Simulation summary

formula	space group	system	theory	result
MgZrCo2	Fm-3m	+1.5% isotropic strain within the (110) plane	PBEsol+DMFT	largest local d moment surviving at long times in the paramagnet 0.151 μB; largest equal-time local magnetic moment of any d shell 1.402 μB; quasiparticle mass enhancement 1/Z 1.413
TcPdO4	P21/c	on the lattice of MnPdO4	PBEsol+DMFT	largest local d moment surviving at long times in the paramagnet 0.700 μB; largest equal-time local magnetic moment of any d shell 1.823 μB; quasiparticle mass enhancement 1/Z 1.657
TaNb2Cr2N5	Imm2	at 5 GPa	PBEsol+DMFT	largest local d moment surviving at long times in the paramagnet 2.498 μB; largest equal-time local magnetic moment of any d shell 2.865 μB
IrNiP	P4/nmm	-	PBEsol+DMFT	largest local d moment surviving at long times in the paramagnet 0.022 μB; largest equal-time local magnetic moment of any d shell 0.970 μB; quasiparticle mass enhancement 1/Z 1.094